MACE-MPA-0 (machine-learned potential) gives Ag2Cr3Se4S2Te in P3 a maximum zone-centre phonon frequency ω_max of the modelled cell of 354.4 cm-1. optB88-vdW gives LaLuN2 in P4/mmm a maximum zone-centre phonon frequency ω_max of the modelled cell of 430.9 cm-1. rigid-ion Morse (force field) predicts that SnSi2GeO8 in Pm has a maximum zone-centre phonon frequency ω_max of the modelled cell of 968.7 cm-1 and an alloy formation enthalpy from the P2/m parent compounds SnSi3O8 and SnGe3O8 of 5.376 meV atom⁻¹. MACE-MPA-0 (machine-learned potential) gives ScAlPb4Nb2O12 in Amm2 a maximum zone-centre phonon frequency ω_max of the modelled cell of 849.2 cm-1. r2SCAN predicts that zinc-blende AlP has a maximum zone-centre phonon frequency ω_max of the modelled cell of 440.2 cm-1. PET-OMat-S (machine-learned potential) gives Sn3GeTeSe3 in Cm a maximum zone-centre phonon frequency ω_max of the modelled cell of 166.3 cm-1 and an alloy formation enthalpy from the R3m parent compounds Sn3GeTe4 and Sn3GeSe4 of 9.393 meV atom⁻¹. rev-vdW-DF2 predicts that ZnSnAsP in Cc has a maximum zone-centre phonon frequency ω_max of the modelled cell of 323.4 cm-1 and an alloy formation enthalpy from the I-42d parent compounds ZnSnAs2 and ZnSnP2 of 2.020 meV atom⁻¹. PBE predicts that ordered Cs0.5K0.5Br in P4/mmm has a maximum zone-centre phonon frequency ω_max of the modelled cell of 92.82 cm-1. r2SCAN predicts that ordered Cd0.75Hg0.25Te in P-43m has a maximum zone-centre phonon frequency ω_max of the modelled cell of 144.1 cm-1 and an alloy formation enthalpy from the F-43m parent compounds CdTe and HgTe of 3.454 meV atom⁻¹. r2SCAN+rVV10 gives the tin lead telluride SnPbTe2 in P4/mmm a maximum zone-centre phonon frequency ω_max of the modelled cell of 87.17 cm-1. PBE predicts that BaSrSnTiO6 in F-43m has a maximum zone-centre phonon frequency ω_max of the modelled cell of 749.6 cm-1. SevenNet-l3i5 (machine-learned potential) predicts that the lithium vanadium cobalt phosphide Li2VCoP2 in P-4m2 has a maximum zone-centre phonon frequency ω_max of the modelled cell of 401.8 cm-1.